Computed values

PBEsol run on AuNi3Sn3 (space group Cm), (010) facet, 6.0 Å thick finished: γ_surf = 1.30 J/m^2
r²SCAN run on Ti2Si5C7 (space group R3m) finished: ΔH_f = -0.27 eV/atom
r²SCAN run on Y5IrRhO12 (space group C2) finished: magnetic moment per atom = 0.16 μB/atom
PET-MAD-S 1.6 (machine-learned potential) run on Cu8Sb (space group I4/mmm) finished: bulk modulus B_0 = 118 GPa
MACE-MPA-0 (machine-learned potential) run on Hf8Ni3Ge (space group P422) finished: shear sound speed (polycrystalline) = 1.796 km s⁻¹, Debye temperature from elastic constants = 227.7 K
PBEsol run on TaRh (space group P4/mmm), (101) facet, 18.2 Å thick finished: γ_surf = 2.60 J/m^2
r²SCAN+D3(BJ) run on TiS2I2, Sb substituting for S (site 1 of 2) in a sheet, 1 in 12 (remark: doubtful) finished: ionization energy = 5.42 eV
HSE06 run on InGa3Al2As6 (space group Pm), neutral antisite indium on the gallium sublattice (site 1 of 3), periodic cell with 48 atoms finished: calculated largest gap near E_F = 1.369 eV, calculated gap between the highest occupied and lowest unoccupied levels = 1.369 eV